DFT results

[DFT-r2SCAN] ScMgCu4Sn2 (P4/mmm): cell volume per atom = 16 Å^3/atom
[r²SCAN+U] K3MnF6 (P21/c): electron effective mass along the b axis = 9.5 m₀, electron effective mass m_e* along the a direction = 11 m₀